Crystal; Symmetry; Functional; Result
Pu3Ga; P4mm; PET-OMat-S (machine-learned potential); "G_VRH 34.91 GPa; VRH Young's modulus 85.33 GPa; elastic tensor component C11 137.9 GPa; elastic tensor component C12 23.82 GPa; elastic tensor component C13 33.84 GPa; elastic tensor component C33 49.96 GPa"
orthorhombic intermetallic Zr2FeCo2; Immm; EAM (force field); "G_VRH 61.54 GPa; VRH Young's modulus 165.7 GPa; Poisson's ratio (Voigt–Reuss–Hill average) 0.346; polycrystalline longitudinal sound velocity 5.730 km/s; isotropic aggregate V_S 2.781 km/s; Debye temperature Θ_D from the average sound velocity 378.4 K"
tetragonal intermetallic ZrNb2Al4; I4/mmm; SevenNet-0 (machine-learned potential); "G_VRH 23.77 GPa; VRH Young's modulus 67.04 GPa; elastic tensor component C11 186.5 GPa; elastic tensor component C12 112.4 GPa; elastic tensor component C13 95.02 GPa; elastic tensor component C33 151.1 GPa"
monoclinic Pt3Ni3Ge4 (platinum nickel germanide); Cm; MACE-MPA-0 (machine-learned potential); "G_VRH 49.00 GPa; VRH Young's modulus 132.4 GPa; Poisson's ratio (Voigt–Reuss–Hill average) 0.351; polycrystalline longitudinal sound velocity 4.274 km/s; isotropic aggregate V_S 2.046 km/s; Debye temperature Θ_D from the average sound velocity 278.2 K"